- YPSe3S in P-1, F on S's site, in the growth that favours it most: r2SCAN+rVV10 with HSE06 band edges formation energy at the VBM for charge state +1 0.76 eV, formation energy at the VBM for charge state 0 1.40 eV, formation energy at the VBM for charge state -1 2.58 eV
- LaAs2P3 in P21/m, N on P's site, site 2e at 0.28 0.25 0.93, in the growth that favours it most: r2SCAN with HSE06 band edges formation energy at the VBM for charge state 0 1.38 eV, formation energy at the VBM for charge state -1 1.79 eV, formation energy at the VBM for charge state -2 2.19 eV
- Ga8As7P in F-43m, O on P's site, in the growth that favours it most: r2SCAN with HSE06 band edges formation energy at the VBM for charge state +1 1.83 eV, formation energy at the VBM for charge state 0 2.56 eV, formation energy at the VBM for charge state -1 3.57 eV
- zinc metagermanate ilmenite, Li dopant on a Zn site (Li$_{Zn}$), defect formation energy minimized over growth conditions: r2SCAN with HSE06 band edges formation energy at the VBM for charge state +1 1.95 eV, formation energy at the VBM for charge state 0 2.01 eV, formation energy at the VBM for charge state -1 2.94 eV
- InAsSe3 in Cmc21, Sn on In's site, in the growth that favours it most: r2SCAN+rVV10 with HSE06 band edges (remark: further charges may be stable) formation energy at the VBM for charge state +1 -0.37 eV, formation energy at the VBM for charge state 0 0.55 eV, formation energy at the VBM for charge state -1 1.34 eV
- ScVO$_8$Se$_2$ in P2$_1$/c, #14, Cl dopant on an O site (Cl$_{O}$), Wyckoff site 4e at 0.42, 0.06, 0.13, growth conditions giving the lowest defect formation energy: r2SCAN with HSE06 band edges formation energy at the VBM for charge state +1 -0.77 eV, formation energy at the VBM for charge state 0 1.07 eV, formation energy at the VBM for charge state -1 5.08 eV
- Ca5Ga2Sb6 in Pbam, Ga vacancy, in the growth that favours it most: r2SCAN+rVV10 with HSE06 band edges formation energy at the VBM for charge state +1 0.65 eV, formation energy at the VBM for charge state 0 1.01 eV, formation energy at the VBM for charge state -1 1.43 eV
- α-hafnium molybdate, Mo interstitial (Mo$_{i}$), defect formation energy minimized over growth conditions: r2SCAN+rVV10 with HSE06 band edges formation energy at the VBM for charge state +6 -10.27 eV, formation energy at the VBM for charge state +5 -9.36 eV, formation energy at the VBM for charge state +4 -7.88 eV, formation energy at the VBM for charge state +3 -5.88 eV, formation energy at the VBM for charge state +2 -2.12 eV
- novgorodovaite (Ca$_2$(C$_2$O$_4$)Cl$_2$·2H$_2$O), N dopant on an O site (N$_{O}$), chemical potentials from equilibrium with the compound's decomposition products, position 8j, (x, y, z) = (0.11, 0.32, 0.99): r2SCAN with HSE06 band edges formation energy at the VBM for charge state +1 0.43 eV, formation energy at the VBM for charge state 0 3.23 eV, formation energy at the VBM for charge state -1 6.44 eV
- K2NiF4-type C2S in I4/mmm, #139, La dopant on a Ca site (La$_{Ca}$), defect formation energy minimized over growth conditions: r2SCAN with HSE06 band edges (remark: further charges may be stable) formation energy at the VBM for charge state +1 -2.94 eV, formation energy at the VBM for charge state -1 8.52 eV
- In₂TeO₆ in P321, neodymium dopant on an indium site, Wyckoff position 3e (0.37, 0, 0), at the chemical potential limit most favorable to the defect: r2SCAN with HSE06 band edges formation energy at the VBM for charge state 0 0.24 eV
- HfCu$_2$Te$_2$S in C2/m, #12, Te on the S site (Te$_{S}$), defect formation energy minimized over growth conditions: r2SCAN with HSE06 band edges (remark: Its formation energy is below zero at every Fermi level, so either the crystal takes up this defect in bulk, or a competing phase that would limit it isn't listed) formation energy at the VBM for charge state 0 -0.19 eV
- Sc$_2$Ni$_2$O$_7$ in Fd$\bar{3}$m, #227, O vacancy defect (Vac$_{O}$), Wyckoff site 48f, x = 0.34, y = 0.12, z = 0.12, chemical potentials fixed by the decomposition phases: r2SCAN with HSE06 band edges formation energy at the VBM for charge state +2 -0.99 eV, formation energy at the VBM for charge state +1 -0.03 eV, formation energy at the VBM for charge state 0 1.07 eV
- Cd$_4$OS$_3$ in Pmn2$_1$, #31, O vacancy defect (Vac$_{O}$), defect formation energy minimized over growth conditions: r2SCAN with HSE06 band edges (remark: further charges may be stable) formation energy at the VBM for charge state +2 -1.25 eV, formation energy at the VBM for charge state +1 0.06 eV, formation energy at the VBM for charge state 0 0.50 eV
- BaAg2S2 in P-3m1, F on S's site, in the growth that favours it most: r2SCAN with HSE06 band edges (remark: further charges may be stable) formation energy at the VBM for charge state +1 0.12 eV, formation energy at the VBM for charge state -1 3.85 eV
- ceria (cerium dioxide), Ru in an interstitial position (Ru$_{i}$), defect formation energy minimized over growth conditions: r2SCAN with HSE06 band edges (remark: further charges may be stable) formation energy at the VBM for charge state +4 -6.20 eV, formation energy at the VBM for charge state +3 -4.17 eV, formation energy at the VBM for charge state +2 -1.96 eV
- CuAu-ordered copper aluminum sulfide, Al on the Cu site (Al$_{Cu}$), defect formation energy minimized over growth conditions: r2SCAN with HSE06 band edges (remark: further charges may be stable) formation energy at the VBM for charge state +2 -0.70 eV, formation energy at the VBM for charge state +1 1.27 eV, formation energy at the VBM for charge state 0 2.92 eV
- n = 2 Ruddlesden–Popper Ti$_2$Sr$_3$O$_7$, N dopant on an O site (N$_{O}$), 8g (0, 0.5, 0.1), in the defect's most favourable growth limit: r2SCAN with HSE06 band edges formation energy at the VBM for charge state +3 -2.42 eV, formation energy at the VBM for charge state +2 -1.29 eV, formation energy at the VBM for charge state 0 2.04 eV, formation energy at the VBM for charge state -1 3.59 eV
- Nb$_2$Mg$_3$O$_8$ in Cmce, #64, N dopant on an O site (N$_{O}$), Wyckoff site 8f, x = 0, y = 0.0, z = 0.24, optimal growth conditions for forming this defect: r2SCAN with HSE06 band edges formation energy at the VBM for charge state +1 1.62 eV, formation energy at the VBM for charge state 0 2.94 eV, formation energy at the VBM for charge state -1 5.25 eV
- rutile titania, Na in an interstitial position (Na$_{i}$), defect formation energy minimized over growth conditions: r2SCAN with HSE06 band edges (remark: further charges may be stable) formation energy at the VBM for charge state +1 -0.07 eV, formation energy at the VBM for charge state 0 3.16 eV
- Al$_2$CaBa$_2$As$_4$ in C2/m, #12, Cr dopant on an Al site (Cr$_{Al}$), defect formation energy minimized over growth conditions: r2SCAN+rVV10 with HSE06 band edges formation energy at the VBM for charge state +1 0.41 eV, formation energy at the VBM for charge state 0 0.52 eV, formation energy at the VBM for charge state -1 0.99 eV, formation energy at the VBM for charge state -2 1.93 eV
- carlfriesite (CaTe$_3$O$_8$), Cl dopant on an O site (Cl$_{O}$), Wyckoff site 8f, x = 0.1, y = 0.24, z = 0.12, optimal growth conditions for forming this defect: r2SCAN with HSE06 band edges formation energy at the VBM for charge state +1 0.08 eV, formation energy at the VBM for charge state 0 2.75 eV, formation energy at the VBM for charge state -1 5.01 eV
- In$_2$SrSe$_4$ in Fddd, #70, Se on the In site (Se$_{In}$), 32h position, fractional coordinates 0.09, 0.0, 0.95, optimal growth conditions for forming this defect: r2SCAN+rVV10 with HSE06 band edges (remark: further charges may be stable) formation energy at the VBM for charge state +3 0.21 eV, formation energy at the VBM for charge state +2 0.34 eV, formation energy at the VBM for charge state +1 0.44 eV, formation energy at the VBM for charge state 0 1.45 eV, formation energy at the VBM for charge state -1 2.60 eV, formation energy at the VBM for charge state -2 4.89 eV
- barium sulfate in Pnma, #62, O interstitial (O$_{i}$), defect formation energy minimized over growth conditions: r2SCAN with HSE06 band edges formation energy at the VBM for charge state +2 1.56 eV, formation energy at the VBM for charge state +1 1.88 eV, formation energy at the VBM for charge state 0 3.28 eV, formation energy at the VBM for charge state -1 6.41 eV, formation energy at the VBM for charge state -2 10.80 eV
- BZO in I4/mcm, #140, Zr on the Ba site (Zr$_{Ba}$), defect formation energy minimized over growth conditions: r2SCAN with HSE06 band edges (remark: further charges may be stable) formation energy at the VBM for charge state +2 -5.50 eV
- GaZn$_2$O$_2$N in Cmc2$_1$, #36, N vacancy defect (Vac$_{N}$), assuming phase equilibrium with the bulk decomposition products: r2SCAN with HSE06 band edges (remark: further charges may be stable) formation energy at the VBM for charge state +3 -1.86 eV, formation energy at the VBM for charge state +2 -1.07 eV, formation energy at the VBM for charge state +1 -0.58 eV
- Al$_2$MgSe$_4$ in R$\bar{3}$m, #166, Al on the Mg site (Al$_{Mg}$), defect formation energy minimized over growth conditions: r2SCAN+rVV10 with HSE06 band edges (remark: further charges may be stable) formation energy at the VBM for charge state +1 -1.45 eV
- CuY$_3$GeS$_7$ in P6$_3$, #173, Mg dopant on a Cu site (Mg$_{Cu}$), defect formation energy minimized over growth conditions: r2SCAN with HSE06 band edges formation energy at the VBM for charge state +1 -0.45 eV, formation energy at the VBM for charge state -1 4.52 eV
- SnCdCuAgSe$_4$ in I$\bar{4}$, #82, Sn vacancy defect (Vac$_{Sn}$), defect formation energy minimized over growth conditions: r2SCAN+rVV10 with HSE06 band edges formation energy at the VBM for charge state +2 2.11 eV, formation energy at the VBM for charge state +1 2.28 eV, formation energy at the VBM for charge state -1 3.00 eV, formation energy at the VBM for charge state -2 3.76 eV, formation energy at the VBM for charge state -3 4.83 eV
- NZP-type rubidium zirconium phosphate, O interstitial (O$_{i}$), defect formation energy minimized over growth conditions: r2SCAN with HSE06 band edges formation energy at the VBM for charge state +1 1.89 eV, formation energy at the VBM for charge state 0 3.08 eV, formation energy at the VBM for charge state -1 5.89 eV, formation energy at the VBM for charge state -2 9.59 eV
- BaAuSF in Cmme, S vacancy, in the growth that favours it most: r2SCAN with HSE06 band edges formation energy at the VBM for charge state +2 2.19 eV, formation energy at the VBM for charge state +1 1.72 eV, formation energy at the VBM for charge state 0 1.71 eV, formation energy at the VBM for charge state -1 3.64 eV, formation energy at the VBM for charge state -2 5.31 eV
- V$_3$AlO$_9$ in C2/c, #15, O interstitial (O$_{i}$), defect formation energy minimized over growth conditions: r2SCAN with HSE06 band edges formation energy at the VBM for charge state +2 0.50 eV, formation energy at the VBM for charge state +1 0.51 eV, formation energy at the VBM for charge state 0 2.32 eV, formation energy at the VBM for charge state -2 6.84 eV